Computed values

formula	case	theory	Bader charge of the reacting Co atom at the transition state [e]	Bader charge of the reacting Pt atom at the transition state [e]	Bader charge of the reacting C atom at the transition state [e]
pristine Co(0001) surface	reaction Pt(MeCp)Me3 → Pt(MeCp)Me2* + Me* (dissociative adsorption), lateral cell area of 0.84 nm²	r²SCAN+rVV10	0.08	0.48	-0.46